{"compound": "ordered FePt₂Se₀.₅S₁.₅", "space_group": "Cm, No. 8", "method": "r²SCAN", "ΔEf [eV atom⁻¹]": -0.10}
{"compound": "Cd3ZnTe2Se2", "space_group": "Pm", "system": "P1 order with 58% unlike pairs", "method": "PET-OMAD-S (machine-learned potential)", "ΔEf [eV atom⁻¹]": -0.47}